Simulation summary

CdCs3Br5 (I4/mcm), Cd-site Ga, 1 out of 4 by hybrid DFT (HSE06) => calculated max. energy gap near E_F 2.293 eV, calculated occupied-unoccupied gap 1.111 eV, total spin magnetic moment of the cell 1 Bohr magnetons, highest spin moment of any atom 0.323 Bohr magnetons
hexagonal barium titanate (P63/mmc), Ti-site Sb (site 1 of 2), 1 out of 6 by hybrid DFT (HSE06) => calculated max. energy gap near E_F 2.707 eV, calculated occupied-unoccupied gap 0.710 eV, total spin magnetic moment of the cell 1 Bohr magnetons, highest spin moment of any atom 0.721 Bohr magnetons; vs lab value: undoped BaTiO3 (P4mm): band gap = 3.3 eV
Mg2InPN4 (Pmn21) by hybrid DFT (HSE06) => calculated max. energy gap near E_F 3.274 eV, calculated occupied-unoccupied gap 3.274 eV
Sr2LiSiO4F (P21/m), Si-site Sn, 1 out of 4 by GW (G0W0 from HSE06) => calculated max. energy gap near E_F 6.123 eV, calculated occupied-unoccupied gap 6.123 eV